| Formula | Space group | Functional | Remark | Enthalpy of mixing ΔH_mix from the Pna21 end members ZnP2 and ZnAs2 [meV atom⁻¹] |
|---|---|---|---|---|
| Zn4AsP7 | P1 | B1WC | doubtful: it includes the strain energy of another functional's geometry | 10.67 |